Relaxed structures from a DFT study of interstitial O near the interface of amorphous Al2O3 on bixbyite In2O3(001)

They can include metastable forms and reference structures, such as a clean host or a free molecule. Learned potentials proposed many of the starting structures, and made any amorphous part.

A periodic cell (Al44In48O139), relaxed in HSE06:
231
Lattice="10.1571 0 0 0 10.1571 0 0 0 26.5713" pbc="T T T"
O 6.481 4.054 0.101
O 1.962 4.503 0.259
O 3.881 9.504 0.353
In 2.69 7.79 0.947
In 0.25 9.837 1.045
In 7.886 2.742 1.063
In 0.101 4.974 1.079
In 7.617 7.771 1.15
In 5.309 0.596 1.231
In 2.729 2.798 1.243
In 5.36 5.438 1.255
O 9.369 1.287 2.026
O 1.206 6.443 2.144
O 6.325 9.122 2.123
O 4.211 4.051 2.239
O 4.009 6.796 2.32
O 9.114 8.688 2.422
O 1.736 9.172 2.416
O 6.519 1.829 2.529
O 8.759 4.153 2.473
O 6.795 6.344 2.524
O 3.684 1.342 2.559
O 1.392 3.639 2.682
In 7.889 0.23 3.184
In 2.663 5.248 3.317
In 5.501 7.741 3.648
In 9.998 2.695 3.683
In 0.464 7.761 3.65
In 4.923 2.662 3.767
In 2.674 0.149 4
In 7.787 5.209 4.066
O 7.15 8.867 4.649
O 8.796 1.279 4.82
O 1.345 1.693 4.835
O 6.437 3.648 4.837
O 9.111 6.778 4.82
O 4.027 8.699 4.796
O 6.43 10.124 4.803
O 3.659 4.145 4.912
O 1.721 6.343 4.876
O 6.31 6.4 5.25
O 1.258 9.097 5.206
O 4.023 1.372 5.307
O 9.189 4.017 5.266
In 0.139 0.473 6.211
In 7.749 2.648 6.216
In 2.646 2.725 6.229
In 0.156 5.565 6.217
In 2.664 7.743 6.21
In 5.208 4.879 6.258
In 7.754 7.674 6.314
In 5.057 10.055 6.375
O 1.246 4.041 7.22
O 4.086 6.431 7.217
O 9.164 9.095 7.199
O 6.29 1.39 7.279
O 1.689 1.273 7.599
O 9.09 1.7 7.625
O 6.79 4.119 7.566
O 8.752 6.314 7.594
O 6.365 8.754 7.583
O 3.563 9.174 7.599
O 4.002 3.667 7.693
O 1.326 6.802 7.65
In 7.732 0.159 8.416
In 2.666 5.235 8.452
In 0.472 2.687 8.765
In 5.552 2.72 8.815
In 4.841 7.775 8.769
In 9.952 7.772 8.783
In 2.634 0.168 9.148
In 7.759 5.217 9.116
O 6.404 6.818 9.832
O 3.996 1.724 9.95
O 9.101 3.641 9.882
O 1.308 8.749 9.918
O 8.705 9.198 9.938
O 6.783 1.27 9.976
O 1.689 4.115 9.988
O 3.618 6.378 9.981
O 6.358 4.062 10.327
O 9.178 6.421 10.343
O 4.071 9.148 10.328
O 1.224 1.358 10.373
In 5.182 0.526 11.34
In 7.77 2.697 11.302
In 0.127 4.869 11.312
In 5.233 5.605 11.294
In 2.672 7.817 11.322
In 7.711 7.786 11.284
In 0.096 9.989 11.321
In 2.663 2.68 11.358
O 4.118 4.036 12.174
O 6.275 9.13 12.238
O 9.159 1.361 12.394
O 1.223 6.422 12.357
O 8.74 4.112 12.643
O 6.786 6.362 12.604
O 9.078 8.763 12.641
O 6.403 1.806 12.654
O 4.017 6.869 12.695
O 1.665 9.186 12.672
O 1.34 3.644 12.755
O 3.607 1.302 12.853
In 7.657 0.123 13.441
In 2.721 5.264 13.391
In 0.379 7.742 13.799
In 4.904 2.724 13.87
In 9.98 2.721 13.925
In 5.508 7.74 13.937
In 7.859 5.304 14.152
In 2.554 0.053 14.291
O 3.803 4.235 14.815
O 8.904 6.978 14.862
O 6.974 8.949 14.886
O 4.159 9.042 14.991
O 1.047 1.399 15.079
O 6.706 3.565 15.092
O 8.665 1.118 15.208
O 5.787 1.24 15.219
O 6.104 6.136 15.249
O 9.332 4.158 15.33
O 2.132 6.271 15.254
O 1.094 8.89 15.44
Al 7.24 1.996 15.795
Al 7.995 8.062 15.951
Al 4.769 0.126 16.095
Al 10.131 0.165 16.095
O 3.327 1.146 16.254
Al 6.022 4.736 16.26
Al 3.043 4.918 16.287
O 1.589 3.856 16.418
Al 1.908 2.078 16.725
Al 0.043 4.763 16.718
Al 1.66 7.284 16.671
O 9.133 9.052 16.922
O 4.622 4.091 17.121
O 0.098 6.493 17.192
O 7.456 4.872 17.396
O 7.06 7.597 17.362
O 0.631 1.065 17.532
O 7.295 2.054 17.561
O 2.841 6.111 17.64
O 5.566 9.889 17.591
O 1.457 8.485 18.027
O 9.756 3.928 18.313
Al 7.992 3.467 18.413
Al 7.591 6.316 18.404
Al 9.858 8.134 18.361
O 2.448 2.768 18.464
Al 4.166 3.198 18.562
Al 5.852 8.29 18.582
Al 6.504 0.808 18.722
O 4.139 7.985 18.977
Al 0.759 0.701 19.272
Al 1.093 3.585 19.345
O 5.005 1.81 19.378
Al 3.352 6.214 19.396
O 6.21 6.591 19.401
O 8.901 6.951 19.449
Al 2.598 8.707 19.352
O 6.818 9.403 19.6
O 9.74 9.534 19.606
O 6.931 3.904 19.721
O 4.286 4.564 19.655
O 2.457 0.258 19.764
O 7.713 1.44 20.044
O 0.301 2.191 20.163
O 1.878 4.879 20.242
O 2.115 7.322 20.31
Al 5.944 5.312 20.594
Al 8.239 9.832 20.658
Al 3.933 1.017 20.774
Al 6.492 2.568 20.918
O 4.288 6.26 21.214
Al 8.571 6.783 21.254
Al 3.694 4.246 21.413
O 3.104 2.482 21.506
Al 9.266 2.266 21.56
Al 1.67 6.161 21.642
O 5.535 1.23 21.733
O 7.313 5.676 21.728
O 5.452 3.949 21.784
O 7.904 8.371 21.797
O 3.742 9.502 21.776
O 9.185 0.537 22.015
O 10.058 6.118 21.999
O 7.763 2.95 22.104
Al 3.99 7.721 22.19
O 0.149 3.391 22.499
O 2.493 4.679 22.677
Al 1.83 2.865 22.805
O 1.507 0.981 22.942
O 2.408 7.352 22.869
Al 6.946 4.25 23.078
Al 2.949 0.007 23.205
Al 6.949 8.303 23.34
Al 0.022 0.088 23.401
Al 9.966 4.959 23.4
Al 5.743 1.199 23.476
O 5.227 7.747 23.48
O 0.123 8.584 23.959
O 6.915 10.034 23.971
O 4.125 0.927 24.127
O 6.167 2.746 24.154
O 8.437 4.693 24.161
O 6.13 5.404 24.166
O 7.955 7.394 24.438
Al 1.769 7.717 24.545
O 1.668 3.161 24.585
O 0.87 5.877 24.559
O 2.505 9.368 24.66
O 9.514 1.067 24.781
Al 4.838 6.372 24.89
Al 2.328 4.87 25.148
O 4.108 4.606 25.283
Al 7.493 5.815 25.258
Al 7.946 0.36 25.364
Al 9.455 7.79 25.395
O 3.148 6.834 25.464
Al 0.487 2.271 25.572
Al 5.273 3.298 25.557
Al 3.243 0.494 25.748
O 6.025 6.741 26.291
O 0.893 8.087 26.325
O 8.624 9.162 26.303
O 4.233 2.034 26.43
O 1.612 1.193 26.527
O 6.968 1.191 26.496
O 9.604 3.266 26.53
O 8.797 6.361 26.544

A periodic cell (Al44In48O139, charge -1, net moment 1 μB), relaxed in HSE06:
231
Lattice="10.1571 0 0 0 10.1571 0 0 0 26.5713" pbc="T T T"
O 1.949 4.479 0.23
O 3.87 9.504 0.343
In 0.121 5.026 1.025
In 2.72 7.768 0.961
In 7.859 2.764 1.141
In 7.623 7.814 1.126
In 0.234 9.859 1.089
In 2.73 2.8 1.244
In 5.288 0.573 1.26
In 5.538 5.402 1.362
O 9.315 1.29 2.107
O 1.26 6.455 2.127
O 6.313 9.104 2.104
O 4.186 4.051 2.199
O 4.062 6.785 2.349
O 1.743 9.178 2.416
O 6.739 4.009 2.477
O 8.962 4.249 2.515
O 9.12 8.705 2.474
O 3.66 1.36 2.551
O 6.902 6.543 2.593
O 6.455 1.548 2.725
O 1.431 3.627 2.71
In 7.849 0.109 3.349
In 2.7 5.251 3.309
In 0.496 7.749 3.646
In 10.021 2.68 3.696
In 5.544 7.793 3.667
In 4.989 2.705 3.752
In 2.692 0.166 3.994
In 7.743 5.186 4.062
O 9.127 6.798 4.817
O 4.024 8.728 4.775
O 8.783 1.259 4.892
O 1.368 1.694 4.857
O 3.682 4.141 4.913
O 1.745 6.352 4.878
O 6.812 9.175 4.881
O 6.41 3.605 5.03
O 1.273 9.104 5.209
O 4.115 1.332 5.285
O 9.192 4.018 5.273
O 6.323 6.407 5.261
In 0.172 0.478 6.228
In 2.715 2.704 6.216
In 0.161 5.575 6.205
In 2.686 7.767 6.209
In 7.765 7.75 6.209
In 5.244 9.966 6.211
In 7.803 2.669 6.279
In 5.231 4.88 6.285
O 6.35 1.329 7.233
O 1.277 4.042 7.208
O 4.099 6.428 7.219
O 9.193 9.106 7.19
O 1.733 1.28 7.596
O 6.816 4.101 7.642
O 8.745 6.347 7.574
O 1.345 6.807 7.646
O 6.418 8.728 7.634
O 3.652 9.191 7.556
O 9.134 1.699 7.673
O 4.027 3.654 7.706
In 7.758 0.14 8.414
In 2.682 5.237 8.435
In 0.514 2.696 8.763
In 5.586 2.694 8.799
In 4.868 7.783 8.752
In 9.957 7.769 8.755
In 2.687 0.156 9.106
In 7.782 5.238 9.119
O 4.026 1.72 9.95
O 9.132 3.649 9.891
O 6.414 6.814 9.853
O 1.331 8.749 9.895
O 8.731 9.194 9.944
O 6.804 1.267 9.968
O 1.718 4.12 9.991
O 3.635 6.376 9.975
O 9.199 6.425 10.346
O 4.088 9.144 10.327
O 1.262 1.351 10.366
O 6.377 4.055 10.35
In 5.201 0.523 11.331
In 2.682 2.675 11.348
In 7.787 2.701 11.292
In 0.144 4.866 11.307
In 5.247 5.599 11.286
In 2.685 7.813 11.301
In 7.728 7.783 11.28
In 0.123 9.987 11.3
O 4.13 4.032 12.181
O 6.291 9.129 12.233
O 9.18 1.359 12.385
O 1.235 6.418 12.355
O 8.755 4.112 12.648
O 6.797 6.365 12.611
O 9.096 8.765 12.638
O 6.422 1.799 12.654
O 4.025 6.867 12.691
O 1.679 9.177 12.666
O 1.356 3.64 12.755
O 3.617 1.299 12.854
In 7.678 0.118 13.43
In 2.733 5.264 13.387
In 0.389 7.737 13.793
In 4.912 2.724 13.86
In 9.989 2.722 13.916
In 5.517 7.74 13.928
In 7.863 5.301 14.15
In 2.556 0.051 14.284
O 3.81 4.237 14.818
O 8.909 6.975 14.859
O 6.981 8.949 14.879
O 4.161 9.039 14.986
O 1.046 1.393 15.077
O 6.703 3.561 15.089
O 8.664 1.112 15.204
O 5.778 1.24 15.221
O 6.104 6.135 15.249
O 9.327 4.148 15.33
O 2.125 6.269 15.252
O 1.093 8.887 15.439
Al 7.237 1.988 15.788
Al 7.994 8.057 15.947
Al 4.763 0.123 16.093
Al 10.128 0.159 16.09
O 3.319 1.137 16.258
Al 6.012 4.731 16.255
Al 3.036 4.915 16.286
O 1.582 3.85 16.412
Al 1.901 2.072 16.726
Al 0.035 4.755 16.718
Al 1.648 7.278 16.674
O 9.129 9.048 16.92
O 4.616 4.087 17.125
O 0.087 6.484 17.192
O 7.45 4.868 17.388
O 7.056 7.596 17.357
O 0.621 1.059 17.529
O 7.288 2.043 17.554
O 2.825 6.105 17.639
O 5.558 9.878 17.587
O 1.442 8.479 18.031
O 9.742 3.918 18.308
Al 7.977 3.459 18.405
Al 7.58 6.311 18.4
Al 9.844 8.133 18.367
O 2.435 2.766 18.46
Al 4.155 3.193 18.564
Al 5.835 8.278 18.58
Al 6.492 0.796 18.722
O 4.119 7.981 18.973
Al 0.741 0.694 19.271
Al 1.079 3.58 19.346
O 4.986 1.797 19.372
Al 3.314 6.201 19.404
O 6.186 6.578 19.38
O 8.883 6.952 19.449
Al 2.583 8.703 19.36
O 6.802 9.387 19.6
O 9.72 9.531 19.609
O 6.898 3.888 19.698
O 4.261 4.56 19.655
O 2.438 0.256 19.758
O 7.693 1.426 20.035
O 0.284 2.184 20.156
O 1.853 4.891 20.221
O 2.09 7.323 20.314
Al 5.924 5.305 20.58
Al 8.215 9.823 20.671
Al 3.916 1.007 20.778
Al 6.475 2.559 20.912
O 4.269 6.259 21.214
Al 8.555 6.785 21.261
Al 3.685 4.24 21.421
O 3.088 2.478 21.5
Al 9.254 2.262 21.56
O 5.524 1.212 21.724
O 7.302 5.664 21.693
Al 1.653 6.162 21.653
O 5.438 3.939 21.766
O 7.883 8.366 21.817
O 3.714 9.496 21.769
O 9.161 0.535 22.018
O 10.041 6.118 21.999
O 7.753 2.958 22.076
Al 3.979 7.716 22.208
O 0.136 3.393 22.478
O 2.467 4.674 22.658
Al 1.807 2.854 22.799
O 1.48 0.971 22.925
O 2.39 7.354 22.878
Al 6.932 4.255 23.063
Al 2.92 10.152 23.205
Al 10.152 0.087 23.414
Al 9.942 4.953 23.399
Al 6.939 8.284 23.385
Al 5.724 1.177 23.471
O 5.207 7.773 23.49
O 0.095 8.581 23.961
O 6.903 10.034 24.006
O 4.101 0.921 24.113
O 6.15 2.733 24.107
O 8.415 4.672 24.144
O 6.104 5.434 24.109
O 7.927 7.356 24.476
O 1.634 3.151 24.57
O 0.855 5.862 24.551
Al 1.75 7.719 24.57
O 2.477 9.375 24.666
O 9.495 1.082 24.783
Al 4.824 6.349 24.917
Al 2.316 4.859 25.126
O 4.082 4.587 25.204
Al 7.432 5.701 25.324
Al 7.929 0.398 25.398
Al 9.428 7.777 25.401
Al 5.282 3.322 25.511
O 3.131 6.827 25.47
Al 0.466 2.281 25.593
Al 3.234 0.503 25.75
O 5.995 6.722 26.315
O 0.877 8.073 26.328
O 8.626 9.185 26.311
O 4.254 2.047 26.417
O 6.594 4.158 26.429
O 1.6 1.198 26.53
O 6.964 1.234 26.548
O 9.58 3.254 26.568
O 8.795 6.353 26.556

A periodic cell (Al44In48O139, charge -1, net moment 1 μB), relaxed in HSE06:
231
Lattice="10.1571 0 0 0 10.1571 0 0 0 26.5713" pbc="T T T"
O 6.457 3.996 0.157
O 1.948 4.476 0.241
O 3.883 9.465 0.333
In 2.682 7.764 0.961
In 7.882 2.678 1.126
In 0.099 4.931 1.099
In 0.215 9.829 1.076
In 5.296 0.559 1.239
In 2.726 2.782 1.228
In 7.623 7.754 1.154
In 5.367 5.433 1.277
O 9.325 1.231 2.082
O 1.211 6.416 2.138
O 6.319 9.086 2.116
O 4.204 4.035 2.231
O 4.015 6.778 2.327
O 1.722 9.153 2.391
O 3.661 1.327 2.486
O 8.756 4.121 2.476
O 6.81 6.339 2.518
O 9.085 8.654 2.465
O 6.515 1.719 2.609
O 1.382 3.623 2.664
In 7.829 0.115 3.346
In 2.671 5.21 3.342
In 10.028 2.645 3.695
In 4.94 2.669 3.749
In 0.479 7.736 3.651
In 5.534 7.761 3.682
In 2.674 0.144 3.969
In 7.805 5.219 4.058
O 3.993 8.692 4.745
O 8.805 1.26 4.838
O 6.47 3.682 4.81
O 9.114 6.787 4.807
O 6.795 9.153 4.831
O 1.401 1.689 4.857
O 3.687 4.092 4.922
O 1.715 6.313 4.869
O 4.129 1.285 5.133
O 9.236 4.024 5.234
O 6.333 6.418 5.226
O 1.244 9.087 5.171
In 0.188 0.483 6.228
In 7.842 2.717 6.213
In 0.16 5.544 6.245
In 2.649 7.717 6.191
In 7.75 7.775 6.212
In 5.16 9.938 6.247
In 2.829 2.605 6.321
In 5.231 4.892 6.25
O 6.582 1.242 6.962
O 1.288 4.008 7.212
O 4.1 6.419 7.17
O 9.196 9.102 7.168
O 1.722 1.258 7.601
O 9.167 1.725 7.634
O 6.792 4.068 7.571
O 8.714 6.343 7.552
O 1.302 6.774 7.644
O 6.389 8.722 7.614
O 3.514 9.015 7.562
O 4.016 3.789 7.726
O 4.536 1.189 7.757
In 7.759 0.162 8.377
In 2.66 5.256 8.447
In 4.838 7.77 8.729
In 0.513 2.705 8.774
In 5.504 2.715 8.823
In 9.958 7.789 8.758
In 2.801 0.217 9.075
In 7.752 5.237 9.088
O 6.399 6.822 9.836
O 6.792 1.304 9.912
O 9.108 3.675 9.873
O 1.33 8.776 9.889
O 8.714 9.22 9.918
O 1.687 4.155 10.018
O 3.621 6.398 9.976
O 3.994 1.819 10.16
O 6.359 4.082 10.326
O 9.178 6.448 10.326
O 4.107 9.176 10.319
O 1.254 1.381 10.357
In 5.199 0.556 11.344
In 7.777 2.718 11.266
In 0.124 4.905 11.303
In 5.234 5.624 11.283
In 7.712 7.808 11.253
In 2.68 7.857 11.285
In 0.129 10.012 11.268
In 2.626 2.707 11.426
O 4.124 4.083 12.217
O 6.291 9.158 12.233
O 9.179 1.384 12.378
O 1.229 6.449 12.355
O 6.428 1.826 12.65
O 8.743 4.132 12.64
O 6.792 6.395 12.604
O 9.089 8.79 12.61
O 4.019 6.918 12.688
O 1.674 9.21 12.67
O 1.338 3.691 12.802
O 3.601 1.337 12.943
In 7.687 0.141 13.416
In 2.74 5.314 13.399
In 0.379 7.777 13.771
In 9.973 2.739 13.92
In 4.914 2.76 13.864
In 5.519 7.772 13.921
In 7.867 5.331 14.139
In 2.557 0.063 14.299
O 3.848 4.302 14.839
O 8.918 7.002 14.857
O 6.986 8.979 14.877
O 4.162 9.049 15.013
O 1.045 1.415 15.094
O 6.711 3.584 15.088
O 8.666 1.136 15.206
O 5.776 1.269 15.235
O 9.329 4.174 15.337
O 6.133 6.174 15.255
O 2.125 6.285 15.266
O 1.091 8.901 15.444
Al 7.238 2.011 15.789
Al 7.99 8.075 15.942
Al 4.766 0.145 16.102
Al 10.127 0.181 16.093
Al 6.003 4.754 16.237
O 3.323 1.152 16.296
Al 3.042 4.941 16.296
O 1.594 3.87 16.428
Al 1.901 2.087 16.728
Al 0.048 4.781 16.715
Al 1.651 7.312 16.662
O 9.128 9.065 16.922
O 4.627 4.104 17.138
O 0.095 6.51 17.199
O 7.441 4.885 17.392
O 7.061 7.617 17.365
O 0.62 1.076 17.538
O 7.301 2.062 17.561
O 2.838 6.129 17.649
O 5.569 9.899 17.596
O 1.452 8.501 18.031
O 9.75 3.943 18.312
Al 7.984 3.487 18.399
Al 7.582 6.327 18.397
Al 9.852 8.138 18.355
O 2.442 2.773 18.474
Al 4.161 3.199 18.561
Al 5.848 8.301 18.581
Al 6.509 0.815 18.72
O 4.138 7.997 18.985
Al 0.754 0.701 19.27
Al 1.084 3.589 19.344
O 5.006 1.814 19.384
Al 3.351 6.218 19.399
O 6.202 6.592 19.399
O 8.892 6.955 19.448
Al 2.593 8.71 19.354
O 6.814 9.407 19.604
O 9.735 9.535 19.608
O 6.928 3.902 19.721
O 4.279 4.561 19.661
O 2.452 0.261 19.769
O 7.713 1.438 20.051
O 0.293 2.191 20.158
O 1.869 4.88 20.243
O 2.11 7.323 20.308
Al 5.94 5.31 20.591
Al 8.235 9.829 20.659
Al 3.931 1.014 20.775
Al 6.484 2.566 20.916
O 4.285 6.259 21.213
Al 8.564 6.78 21.251
Al 3.69 4.241 21.416
Al 9.254 2.26 21.549
O 3.1 2.478 21.508
Al 1.664 6.16 21.639
O 5.532 1.226 21.736
O 7.308 5.673 21.726
O 5.448 3.945 21.785
O 7.897 8.368 21.797
O 3.739 9.495 21.772
O 9.178 0.532 22.013
O 10.052 6.114 21.994
O 7.755 2.945 22.104
Al 3.987 7.716 22.194
O 0.142 3.386 22.484
O 2.488 4.672 22.675
Al 1.819 2.856 22.8
O 1.498 0.971 22.935
O 2.402 7.347 22.864
Al 6.943 4.238 23.084
Al 2.94 10.154 23.2
Al 6.944 8.301 23.341
Al 0.013 0.081 23.401
Al 9.966 4.95 23.394
Al 5.736 1.193 23.48
O 5.226 7.737 23.478
O 0.118 8.578 23.954
O 6.909 10.028 23.976
O 4.117 0.915 24.117
O 6.166 2.737 24.162
O 8.438 4.688 24.158
O 6.135 5.395 24.167
O 7.956 7.397 24.435
O 0.869 5.868 24.546
Al 1.766 7.702 24.547
O 1.646 3.152 24.575
O 2.504 9.351 24.649
O 9.499 1.06 24.774
Al 4.835 6.343 24.897
Al 2.328 4.86 25.14
Al 7.5 5.823 25.25
O 4.11 4.578 25.274
Al 7.938 0.354 25.375
Al 9.46 7.785 25.399
O 3.144 6.804 25.451
Al 0.478 2.256 25.576
Al 5.273 3.27 25.579
Al 3.236 0.471 25.749
O 6.029 6.713 26.286
O 0.894 8.069 26.317
O 8.628 9.156 26.31
O 4.226 2.003 26.412
O 1.6 1.169 26.513
O 6.952 1.171 26.51
O 8.798 6.352 26.535
O 9.586 3.222 26.552

A periodic cell (Al44In48O139, charge -2), relaxed in HSE06:
231
Lattice="10.1571 0 0 0 10.1571 0 0 0 26.5713" pbc="T T T"
O 9.502 3.244 0.01
O 1.854 4.426 0.194
O 3.87 9.517 0.335
In 0.084 5.01 1.049
In 2.726 7.786 0.977
In 7.617 7.82 1.117
In 0.236 9.87 1.101
In 2.689 2.776 1.24
In 5.312 0.576 1.257
In 7.783 2.851 1.276
In 5.51 5.4 1.397
O 9.348 1.269 2.132
O 4.015 4.13 2.084
O 1.262 6.46 2.112
O 6.312 9.1 2.097
O 4.067 6.834 2.367
O 1.759 9.193 2.421
O 3.716 1.377 2.542
O 9.031 4.213 2.54
O 9.135 8.688 2.464
O 6.501 4.014 2.57
O 6.933 6.559 2.58
O 6.522 1.515 2.724
O 1.467 3.575 2.751
In 2.68 5.246 3.294
In 7.887 0.089 3.352
In 5.057 2.814 3.636
In 0.503 7.742 3.644
In 10.041 2.669 3.7
In 5.566 7.782 3.662
In 2.739 0.181 3.989
In 7.711 5.095 3.974
O 9.144 6.779 4.81
O 4.05 8.723 4.785
O 8.811 1.228 4.917
O 1.393 1.674 4.872
O 3.722 4.15 4.889
O 1.757 6.341 4.878
O 6.836 9.159 4.882
O 6.424 3.543 5.1
O 6.342 6.377 5.244
O 1.3 9.09 5.208
O 4.146 1.33 5.272
O 9.2 3.994 5.292
In 0.203 0.459 6.227
In 2.76 2.698 6.18
In 0.164 5.556 6.182
In 7.781 7.714 6.182
In 2.707 7.755 6.194
In 5.267 9.97 6.191
In 7.836 2.645 6.294
In 5.261 4.861 6.274
O 1.304 4.031 7.199
O 4.12 6.413 7.218
O 9.213 9.087 7.192
O 6.369 1.304 7.261
O 1.76 1.275 7.602
O 8.763 6.334 7.582
O 1.365 6.794 7.643
O 6.44 8.704 7.625
O 3.672 9.177 7.561
O 9.157 1.674 7.697
O 4.045 3.642 7.707
O 6.837 4.085 7.675
In 7.774 0.114 8.407
In 2.7 5.226 8.416
In 0.541 2.689 8.747
In 4.886 7.772 8.735
In 9.976 7.755 8.739
In 5.605 2.682 8.793
In 2.708 0.146 9.097
In 7.8 5.229 9.121
O 9.156 3.636 9.898
O 6.426 6.807 9.86
O 1.343 8.739 9.897
O 8.745 9.18 9.95
O 6.824 1.25 9.981
O 4.045 1.714 9.958
O 1.738 4.114 9.992
O 3.648 6.365 9.975
O 4.104 9.136 10.331
O 1.28 1.342 10.372
O 6.393 4.045 10.37
O 9.214 6.417 10.354
In 5.22 0.515 11.324
In 2.694 2.668 11.341
In 7.803 2.689 11.288
In 0.16 4.856 11.299
In 5.257 5.593 11.279
In 2.698 7.804 11.291
In 7.742 7.774 11.276
In 0.136 9.978 11.292
O 4.14 4.027 12.187
O 6.303 9.12 12.238
O 9.195 1.35 12.39
O 1.245 6.41 12.355
O 6.805 6.362 12.616
O 9.107 8.758 12.642
O 6.436 1.792 12.663
O 8.767 4.105 12.652
O 4.033 6.862 12.693
O 1.689 9.165 12.668
O 1.369 3.634 12.759
O 3.624 1.296 12.861
In 7.692 0.112 13.426
In 2.742 5.26 13.383
In 0.399 7.728 13.792
In 4.918 2.723 13.854
In 9.995 2.721 13.912
In 5.524 7.741 13.922
In 7.867 5.297 14.147
In 2.559 0.049 14.28
O 3.818 4.243 14.823
O 8.913 6.971 14.86
O 6.986 8.95 14.88
O 4.163 9.039 14.987
O 1.046 1.39 15.077
O 6.702 3.561 15.09
O 8.664 1.11 15.208
O 5.773 1.244 15.228
O 9.325 4.142 15.332
O 6.107 6.137 15.251
O 2.117 6.269 15.25
O 1.093 8.885 15.441
Al 7.236 1.987 15.787
Al 7.994 8.052 15.947
Al 4.759 0.124 16.096
Al 10.127 0.157 16.09
O 3.314 1.135 16.264
Al 6.006 4.731 16.252
Al 3.032 4.917 16.285
O 1.579 3.85 16.407
Al 1.897 2.071 16.728
Al 0.031 4.754 16.718
Al 1.641 7.28 16.675
O 9.128 9.045 16.919
O 4.612 4.089 17.128
O 0.083 6.482 17.193
O 7.444 4.871 17.388
O 7.053 7.599 17.358
O 0.614 1.059 17.528
O 7.283 2.044 17.553
O 2.821 6.109 17.635
O 5.555 9.88 17.588
O 1.435 8.479 18.034
O 9.733 3.918 18.304
Al 7.967 3.461 18.406
Al 7.572 6.314 18.403
Al 9.837 8.136 18.373
O 2.425 2.77 18.458
Al 4.145 3.196 18.568
Al 5.827 8.28 18.582
Al 6.483 0.801 18.725
O 4.109 7.987 18.968
Al 0.731 0.698 19.272
Al 1.068 3.585 19.346
O 4.976 1.797 19.368
Al 3.289 6.199 19.409
O 6.175 6.581 19.375
Al 2.577 8.709 19.364
O 8.873 6.959 19.451
O 6.794 9.392 19.601
O 9.709 9.536 19.609
O 6.885 3.893 19.695
O 4.247 4.563 19.656
O 2.428 0.264 19.751
O 7.682 1.434 20.034
O 0.27 2.187 20.15
O 1.834 4.911 20.196
O 2.077 7.332 20.316
Al 5.912 5.316 20.584
Al 8.205 9.83 20.678
Al 3.908 1.01 20.783
Al 6.465 2.568 20.916
O 4.262 6.269 21.209
Al 8.542 6.797 21.271
Al 3.681 4.242 21.423
O 3.076 2.485 21.488
Al 9.239 2.27 21.559
O 5.516 1.221 21.726
O 7.292 5.67 21.686
Al 1.643 6.172 21.661
O 5.428 3.947 21.763
O 7.87 8.379 21.821
O 3.7 9.504 21.758
O 9.149 0.545 22.016
O 10.03 6.129 21.995
O 7.739 2.965 22.079
Al 3.977 7.724 22.214
O 0.122 3.412 22.451
O 2.452 4.68 22.632
Al 1.786 2.857 22.789
O 1.468 0.974 22.902
O 2.386 7.365 22.879
Al 6.918 4.261 23.078
Al 2.904 10.155 23.2
Al 10.139 0.102 23.424
Al 9.93 4.962 23.4
Al 6.929 8.313 23.404
Al 5.714 1.194 23.48
O 5.202 7.801 23.484
O 0.084 8.593 23.956
O 6.9 10.064 24.02
O 4.085 0.931 24.094
O 6.129 2.756 24.107
O 8.4 4.686 24.139
O 6.088 5.451 24.105
O 1.593 3.159 24.546
O 0.854 5.872 24.528
O 7.915 7.37 24.477
Al 1.739 7.727 24.581
O 2.468 9.384 24.663
O 9.488 1.107 24.776
Al 4.806 6.34 24.942
Al 2.29 4.856 25.134
O 4.058 4.584 25.198
Al 7.412 5.708 25.34
Al 7.923 0.451 25.426
Al 9.412 7.801 25.406
Al 5.273 3.329 25.534
O 3.116 6.83 25.478
Al 0.433 2.319 25.619
Al 3.231 0.519 25.749
O 5.975 6.727 26.319
O 0.868 8.087 26.322
O 8.612 9.213 26.308
O 4.241 2.046 26.401
O 6.582 4.187 26.433
O 1.587 1.21 26.518
O 8.788 6.367 26.545
O 6.954 1.296 26.561
